Compound  Space group  System  Theory  Remark  Result
bare TiN (100) substrate  -  C atom (in C3H7Cl2Si; bonded to 2 H, C and Si) of reacted Si(nPr)Cl3 (split into C3H7Cl2Si (on Ti) and Cl (on Ti)), adsorbed at a surface density of 0.86 × 10¹⁴ per cm²  r²SCAN ΔSCF on r²SCAN+rVV10 geometries  not checked against measurements; other products may be lower; the hole is probably overscreened in this small cell; a charge-transfer final state, so the main line may lie higher  core-level C 1s binding-energy shift (relative to C bonded to 2 H, C and Si in gaseous Si(nPr)Cl3, after adding the adsorbate-free surface's work function) -3.33 eV; final-state (screening) part of the C 1s shift (relative to C bonded to 2 H, C and Si in gaseous Si(nPr)Cl3, after adding the adsorbate-free surface's work function) -1.68 eV
α-cristobalite SiO2(101) slab with single (Q3) silanols at a coverage of 4.9 nm⁻²  -  C atom (in C6H17N3Sn; bonded to 2 H and N) of the adsorbed product of the step O-Sn(NMe2)3* + H → O-Sn(NMe2)2(NMeCH2)* + H2 (earlier: Sn(NMe2)4 binds at O-H and loses NMe2 as HNMe2), adsorbed at a surface density of 0.61 × 10¹⁴ per cm²  HSE06 ΔSCF on r²SCAN+rVV10 geometries  not checked against measurements; the product may have lower forms; about the mean of a spin-split line  core-level C 1s binding-energy shift (relative to C bonded to 3 H and N in gaseous Sn(NMe2)4) -0.52 eV
pristine Ir(111)  -  C atom (bonded to 2 F, and to 2 Ir of the surface) of intact adsorbed CF2, adsorbed at a surface density of 0.98 × 10¹⁴ per cm²  r²SCAN ΔSCF on r²SCAN+rVV10 geometries  not checked against measurements  core-level C 1s binding-energy shift (relative to C bonded to 2 F in gaseous CF2, after adding the adsorbate-free surface's work function) -5.52 eV; initial-state part of the C 1s shift (relative to C bonded to 2 F in gaseous CF2, after adding the adsorbate-free surface's work function) 0.18 eV; final-state (screening) part of the C 1s shift (relative to C bonded to 2 F in gaseous CF2, after adding the adsorbate-free surface's work function) -5.70 eV
bare RuAl (110) substrate  -  C atom (in C4H4S; bonded to H and 2 C, and to Ru of the surface) of reacted thiophene (rearranged), adsorbed at a surface density of 1.00 × 10¹⁴ per cm²  RPBE ΔSCF on r²SCAN+rVV10 geometries  not checked against measurements; other products may be lower  core-level C 1s binding-energy shift (relative to C bonded to H and 2 C in gaseous thiophene, after adding the adsorbate-free surface's work function) -1.41 eV
pristine Mo(110)  -  C atom (bonded to 3 H and Si; one of 4 alike) of intact adsorbed SiMe3(NHSiMe3), adsorbed at a surface density of 0.89 × 10¹⁴ per cm²  r²SCAN ΔSCF on r²SCAN+rVV10 geometries  not checked against measurements; the hole is probably overscreened in this small cell; a charge-transfer final state, so the main line may lie higher  core-level C 1s binding-energy shift (relative to C bonded to 3 H and Si in gaseous SiMe3(NHSiMe3), after adding the adsorbate-free surface's work function) 0.20 eV; final-state (screening) part of the C 1s shift (relative to C bonded to 3 H and Si in gaseous SiMe3(NHSiMe3), after adding the adsorbate-free surface's work function) -1.43 eV
hydroxylated m-HfO2(-111) slab with 2.3 singly coordinated and 2.3 bridge-bonded OH groups per nm² of surface  -  C atom (bonded to 2 H, C and Zn, and to Hf of the surface) of intact adsorbed ZnEt2, adsorbed at a surface density of 0.76 × 10¹⁴ per cm²  r²SCAN ΔSCF on r²SCAN+rVV10 geometries  not checked against measurements  core-level C 1s binding-energy shift (relative to C bonded to 2 H, C and Zn in gaseous ZnEt2) -0.78 eV; initial-state part of the C 1s shift (relative to C bonded to 2 H, C and Zn in gaseous ZnEt2) 0.60 eV; final-state (screening) part of the C 1s shift (relative to C bonded to 2 H, C and Zn in gaseous ZnEt2) -1.38 eV
bare Si(100) slab with p(2×2) dimer buckling  -  C atom (in CH3; bonded to 3 H, and to Si of the surface) of reacted AlMe2(OiPr) (split into C4H10AlO (on Si) and CH3 (on Si)), adsorbed at a surface density of 0.85 × 10¹⁴ per cm²  HSE06 ΔSCF on r²SCAN+rVV10 geometries  not checked against measurements; other products may be lower  core-level C 1s binding-energy shift (relative to C bonded to 3 H and Al in gaseous AlMe2(OiPr)) -0.63 eV
a-Al2O3 (7.2 OH/nm²)  -  C atom (bonded to 3 H and S) of intact adsorbed MeSO3H, adsorbed at a surface density of 0.90 × 10¹⁴ per cm²  HSE06 ΔSCF on r²SCAN+rVV10 geometries  not checked against measurements; one small patch, and a learned potential made the glass; the surface is metastable, as it has a lower form; at best metastable, as a reacted form is lower  core-level C 1s binding-energy shift (relative to C bonded to 3 H and S in gaseous MeSO3H) -0.96 eV
bare Ru(0001)  -  C atom (bonded to 3 H and Al, and to Ru of the surface; C-Al 2.01 Å, C-surface Ru 2.54 Å; one of 2 alike) of intact adsorbed AlMe3, coverage 0.99 per nm²  r²SCAN ΔSCF on r²SCAN+rVV10 geometries  not checked against measurements; at best metastable, as a reacted form is lower  core-level C 1s binding-energy shift (relative to C bonded to 3 H and Al in gaseous AlMe3, after adding the adsorbate-free surface's work function) -0.96 eV; initial-state part of the C 1s shift (relative to C bonded to 3 H and Al in gaseous AlMe3, after adding the adsorbate-free surface's work function) 1.92 eV; final-state (screening) part of the C 1s shift (relative to C bonded to 3 H and Al in gaseous AlMe3, after adding the adsorbate-free surface's work function) -2.88 eV
4H-SiC  P63mc  Ti on Si's site, 4H polytype, charge 0, on the Si site with 4 C at 1.88 to 1.89 Å, atom: C with 3 Si at 1.86 to 1.87 Å and 1 Ti at 2.00 Å, 2.0 Å from the defect  r²SCAN ΔSCF  such values missed their lab check  core-level C 1s binding-energy shift (relative to the same site in the perfect crystal) -0.48 eV; core-level C 1s binding-energy shift (relative to the mean over C's sites in the perfect crystal) -0.51 eV; initial-state part of the C 1s shift (relative to the same site in the perfect crystal) -0.33 eV; final-state (screening) part of the C 1s shift (relative to the same site in the perfect crystal) -0.15 eV
pristine Rh(111)  -  C atom (bonded to 2 H, and to 3 Rh of the surface) of intact adsorbed CH2, adsorbed at a surface density of 1.01 × 10¹⁴ per cm²  r²SCAN ΔSCF on r²SCAN+rVV10 geometries  not checked against measurements; at best metastable, as a reacted form is lower  core-level C 1s binding-energy shift (relative to C bonded to 4 H in gaseous CH4, after adding the adsorbate-free surface's work function) -2.06 eV; initial-state part of the C 1s shift (relative to C bonded to 4 H in gaseous CH4, after adding the adsorbate-free surface's work function) 2.82 eV; final-state (screening) part of the C 1s shift (relative to C bonded to 4 H in gaseous CH4, after adding the adsorbate-free surface's work function) -4.88 eV
clean, distorted cubic TaN(100) surface  -  C atom (bonded to H and 2 C, and to Ta of the surface; C-C 1.40 to 1.43 Å, C-surface Ta 2.74 Å) of intact adsorbed aniline, adsorbed at a surface density of 0.65 × 10¹⁴ per cm²  RPBE ΔSCF on r²SCAN+rVV10 geometries  not checked against measurements; the thin slab distorts; the surface is metastable, as it has a lower form; the slab is probably too thin, so it may be 0.4 eV off  core-level C 1s binding-energy shift (relative to C bonded to H and 2 C in gaseous aniline, 1.39 and 1.39 Å from its heavy neighbours, after adding the adsorbate-free surface's work function) -1.87 eV
pristine W(110)  -  C atom (bonded to 3 H and O) of intact adsorbed SiMe3(OMe), adsorbed at a surface density of 0.88 × 10¹⁴ per cm²  RPBE ΔSCF on r²SCAN+rVV10 geometries  not checked against measurements  core-level C 1s binding-energy shift (relative to C bonded to 3 H and O in gaseous SiMe3(OMe), after adding the adsorbate-free surface's work function) -1.00 eV
β-Si3N4(0001) surface with 6.0 NH2 and 6.0 NH groups per nm²  -  C atom (in C6H20N4Ta; bonded to 3 H and N; one of 6 alike) of the adsorbed product of the step N-Ta(NMe2)4* + NH3 → N-Ta(NH2)(NMe2)3* + HNMe2 (earlier: Ta(NMe2)5 binds at N-H and loses NMe2 as HNMe2), adsorbed at a surface density of 0.67 × 10¹⁴ per cm²  r²SCAN ΔSCF on r²SCAN+rVV10 geometries  not checked against measurements; the product may have lower forms  core-level C 1s binding-energy shift (relative to C bonded to 3 H and N in gaseous Ta(NMe2)5) -0.85 eV; initial-state part of the C 1s shift (relative to C bonded to 3 H and N in gaseous Ta(NMe2)5) -0.14 eV; final-state (screening) part of the C 1s shift (relative to C bonded to 3 H and N in gaseous Ta(NMe2)5) -0.71 eV
pristine Cu(111)  -  C atom (in C2H5S; bonded to 2 H, C and S) of the adsorbed product of the step EtSH → SEt* + H* (EtSH dissociates at a bond to H), adsorbed at a surface density of 1.14 × 10¹⁴ per cm²  r²SCAN ΔSCF on r²SCAN+rVV10 geometries  not checked against measurements; the product may have lower forms  core-level C 1s binding-energy shift (relative to C bonded to 2 H, C and S in gaseous EtSH, after adding the adsorbate-free surface's work function) -2.09 eV; initial-state part of the C 1s shift (relative to C bonded to 2 H, C and S in gaseous EtSH, after adding the adsorbate-free surface's work function) 0.70 eV; final-state (screening) part of the C 1s shift (relative to C bonded to 2 H, C and S in gaseous EtSH, after adding the adsorbate-free surface's work function) -2.79 eV
2H-tungsten disulphide  -  substitutional N on the S site neighboring substitutional C on the S site, 2H polytype, at the measured lattice, charge -1, atom: C with 1 N at 1.68 Å and 3 W at 2.03 Å, part of the defect  r²SCAN ΔSCF  such values missed their lab check  core-level C 1s binding-energy shift (relative to C on S's site at charge -2) 2.16 eV; initial-state part of the C 1s shift (relative to C on S's site at charge -2) 1.66 eV; final-state (screening) part of the C 1s shift (relative to C on S's site at charge -2) 0.50 eV